{"compound": "Ge3 Pb1 Sc4", "space_group": "Cm, monoclinic", "method": "r²SCAN", "mean interatomic distance between lead and its 9 nearest neighbouring atoms [Å]": 2.917, "mean interatomic distance between germanium and its 9 nearest neighbouring atoms [Å]": 2.884}